DFT results

- amorphous InGaZnO4, O atom (neighbours Ga at 1.89 Å (which has 5 O), In at 2.04 Å (4 O), In at 2.25 Å (6 O); 4.06 Å from the defect) at an O vacancy holding one H (charge 0; as H on metal; the missing O was bonded to 1 In and 3 Zn; nearest metals Zn at 1.7 Å, Zn at 1.9 Å, Zn at 2.6 Å, In at 2.7 Å and Ga at 3.2 Å): r2SCAN (remark: a learned potential made the glass; this form is never the stable one in HSE06) s-channel spin population in the atom's projector augmented-wave sphere 0.006 electrons, on-site p spin magnetisation within the PAW radius 0.124 electrons
- gaseous MoFCl4⁺, singlet, cation of: tetrachlorofluoromolybdenum: ωB97X-D3(BJ) ∠(Cl–Mo–F)_max 180 degrees
- the gas-phase dissociative ionization e⁻ + VO(NH2)2 → VO(NH2)⁺ + NH2 + 2 e⁻: CCSD(T)//ωB97X-D3(BJ) (remark: not checked against measurements; some of this molecule's thresholds have a large triples correction) thermochemical threshold Eth(0 K) 11.58 eV
- the gas-phase dissociative electron attachment e⁻ + SiMeBr3 → SiMeBr2⁻ + Br: PBE0-D3(BJ)//ωB97X-D3(BJ) (remark: not checked against measurements) thermochemical threshold Eth(0 K) 1.62 eV
- the reaction cyclo[CCCH(O)CHCH]* + O* → cyclo[CCCCH(O)CH]* + OH* on Ru(10-15): r2SCAN+rVV10//rev-vdW-DF2 (remark: not checked against measurements) ΔrE for separately adsorbed species 0.43 eV
- bare Mo(110), C atom (bonded to 3 H and Si; one of 3 alike) of intact adsorbed SiMe3Cl, coverage 0.89 per nm²: r2SCAN on r2SCAN+rVV10 geometries (remark: at best metastable, as a reacted form is lower) ground-state QTAIM charge of C -0.77 e, final-state partial charge on C from Bader analysis, including the charge of the core hole -1.46 e, core-hole-induced increase in the adsorbate's Bader electron count (overestimates CT) 0.36, full span of initial-state C 1s XPS shifts within the set of like atoms (highest − lowest) 0.15 eV
- wurtzite ZnO, Zn-site Er, net charge +1 per defect, number density 1 x 10^20/cm^3, scattering by free charge carriers excluded: r2SCAN + T-matrix and Boltzmann transport (remark: this method missed its lab check on dopants that give free carriers; the defect's scattering is probably a little low) mode-averaged phonon-defect scattering rate at ν = 1.5 THz 93 ns⁻¹, mode-averaged phonon-defect scattering rate at ν = 2 THz 77 ns⁻¹, mode-averaged phonon-defect scattering rate at ν = 3 THz 45 ns⁻¹, mode-averaged phonon-defect scattering rate at ν = 4 THz 29 ns⁻¹
- diffusion of the interstitial H along the Σ5 (001) twist grain boundary in diamond-cubic Si, Q = 0: HSE06 (remark: not checked against measurements; a lower path may exist) migration barrier Em, [310] direction 0.77 eV, migration barrier along the easiest direction, referenced to bulk 0.37 eV, migration barrier in the easiest direction minus the bulk's, plus the segregation energy -0.35 eV